Calculated properties

[B3LYP-D4/C-PCM] second transition state in the aqueous cleavage of the Si-O bond of Si(CH3)(OH)2-OSiH3 (a cluster model of a low-k organosilicate) by acid hydrolysis with H3O⁺, 4 further explicit waters, etchant at 1 mol/L, associative path; at this point: Si-O breaks and H transfer: interatomic distance r(Si-O) for the bond to the departing group = 2.079 Å, imaginary frequency magnitude = 524 cm⁻¹
[B3LYP-D4/C-PCM] second intermediate in the aqueous cleavage of the Si-O bond of Si-OH at a corner of the cube Si8O12, whose other corners bear H (a cluster model of SiO2) by H3PO4, 3 further explicit waters, etchant at 1 mol/L, associative path; at this point: adduct: interatomic distance r(Si-O) for the bond to the departing group = 1.958 Å